famatinite-type Ga₀.₇₅Al₀.₂₅As, +0.5% equibiaxial strain in (100) by HSE06@PBE -> calculated band gap 1.5 eV; vs experiment: Ga0.75Al0.25As (alloy, F-43m): band gap = 1.81 eV (film, 300 K, direct, reflectivity)
WMo3Te8 (space group Pmm2), +1.6% biaxial strain in the (010) plane by GW (G0W0@PBE) (remark: doubtful: the step to a band edge, which was taken from another method's bands, may not hold here) -> calculated band gap 1.0 eV